Computed values

Calculations on HoAgSe2 (holmium silver selenide) in P2_12_12_1 with r²SCAN+rVV10 yield a K0 of 61 GPa.